Calculated properties

formula, symmetry, system, theory, E_vac − E_CBM [eV]
Zn2Cd2Se3Te (11-20), No. 160, 10.5-Å-thick slab, HSE, 3.88